{"formula": "non-crystalline SiO2 with 4.1 surface OH groups per square nanometer", "case": "bis(cyclopentadienyl)dimethylhafnium adsorbed on a full inhibitor layer of bis(dimethylamino)dimethylsilane (bound by SiMe2(NMe2)2 + H* → SiC4H12N* + C2H7N; 2.1 per nm²), less one molecule per cell,, at a gas pressure of 10 Pa, in a 1.45 nm² simulation cell", "xc": "transition-state theory on HSE06-D3(BJ)//r²SCAN+rVV10", "remark": "not checked against measurements; one patch of a glass that a learned potential made; the reference layer relaxed to a lower form; the slab has a lower form; with estimated vibrations", "log10 of the equilibrium fractional coverage by the intact molecule, ignoring reactions (250 °C)": -5.8}
{"formula": "reduced-density amorphous InGaZnO4 (ρ = 5.24 g cm⁻³)", "case": "O atom (neighbours Zn at 2.07 Å (which has 4 O), Zn at 2.07 Å (4 O), In at 2.09 Å (4 O), In at 2.21 Å (5 O); 2.73 Å from the defect) at an O vacancy (charge +2; the missing O was bonded to 2 In, 1 Ga and 1 Zn; nearest metals Zn at 1.9 Å, Ga at 2.0 Å, In at 2.3 Å, In at 3.1 Å and In at 3.6 Å)", "xc": "HSE06 on r²SCAN geometries", "remark": "such values missed their lab check; a learned potential made the glass; includes a lasting rearrangement of the glass; the sign means little, as η is near 1", "quadrupole coupling C_Q of ¹⁷O [MHz]": -2.51, "field-gradient asymmetry η": 0.94}